First-principles data

[HLE16] BaSnZr2O6 (Imm2): electron effective mass = 0.84 electron masses
[TM] Ba2AsP7 (P1, no. 1): electron effective mass = 0.73 electron masses
[r²SCAN] BaAu2SiSe4 (I222, no. 23): electron effective mass = 0.28 electron masses
[r²SCAN+D3(BJ)] GaIn2B2N5 (Cm, no. 8): electron effective mass = 0.22 electron masses
[LDA] Na3Tl2InO6 (C2/m): electron effective mass = 0.24 electron masses
[LDA] NbIrSn (F-43m, no. 216): electron effective mass = 0.22 electron masses
[r²SCAN] MgCdZn2S4 (Cm, no. 8): electron effective mass = 0.21 electron masses
[HLE17] Tl2CdZnF6 (Fm-3m): electron effective mass = 0.73 electron masses
[GGA-PBEsol] In3AsO4 (P63, no. 173) (remark: doubtful): electron effective mass = 0.31 electron masses
[r²SCAN] K2NaSbS2Se2 (Fmm2, no. 42): electron effective mass = 0.81 electron masses
[GGA-PBEsol] BeCd4Se3Te2 (Imm2, no. 44): electron effective mass = 0.08 electron masses
[GGA-PBEsol] MgAlSiN3 (P21, no. 4): electron effective mass = 0.34 electron masses
[GGA-PBEsol] SrLa2SnO6 (R3, no. 146): electron effective mass = 0.54 electron masses
[HSE06] Cs2TeBr4I2 (I4/mmm, no. 139): electron effective mass = 0.42 electron masses
[PBEsol+U] Cs2KCo3Se6 (C2/m, no. 12) (remark: doubtful): electron effective mass = 0.35 electron masses
[GGA-PBEsol] RhAlF6 (R-3, no. 148): electron effective mass = 4.45 electron masses
[HLE17] PbSc2S4 (R-3m, no. 166): electron effective mass = 1.99 electron masses
[r²SCAN+SOC] Fr2TlGaCl6 (Fm-3m, no. 225): electron effective mass = 0.40 electron masses
[EV93] YAuTe2 (R-3m, no. 166): electron effective mass = 0.29 electron masses
[r²SCAN+rVV10] Cs3Cu3As2 (R-3m, no. 166): electron effective mass = 0.51 electron masses
[r²SCAN] SrH4O2BrCl (Cm): electron effective mass = 0.44 electron masses
[r²SCAN] Rb2LiBi (Cmcm, no. 63): electron effective mass = 0.14 electron masses
[WC] La3Tl3S3TeSe2 (Cm, no. 8): electron effective mass = 0.87 electron masses
[TASK] LiMn2GaO4 (I-42m) (remark: not the ground state): electron effective mass = 0.32 electron masses
[HLE17] MgCd3Te3Se (R3m, no. 160): electron effective mass = 0.16 electron masses
[r²SCAN+D3(BJ)-ATM] Cu2ZnSiS2Se2 (Fmm2, no. 42): electron effective mass = 0.19 electron masses
[vdW-DF3-opt1] Mg3HgO4 (P3m1) (remark: doubtful: the gap is so narrow that the bands may be inverted): electron effective mass = 0.21 electron masses
[HSE06] Cu2CdGeSe2Te2 (C2, no. 5): electron effective mass = 0.09 electron masses
[vdW-DF3-opt1] K2GaH5 (P4/mmm, no. 123): electron effective mass = 0.40 electron masses
[GGA-PBEsol] KLiO (P4/nmm, no. 129): electron effective mass = 0.50 electron masses
[r²SCAN] ZnGaPO (Pca21, no. 29): electron effective mass = 0.18 electron masses
[MGGAC] InSbO3 (Pna21, no. 33): electron effective mass = 0.89 electron masses